{"formula": "SrNiCu2Ga4", "sg": "R-3m", "case": "(10-10) surface, 3.6 Å film", "xc": "HSE06 hybrid DFT", "remark": "doubtful: it includes the strain energy of another functional's geometry", "specific surface energy [J m⁻²]": 1.08}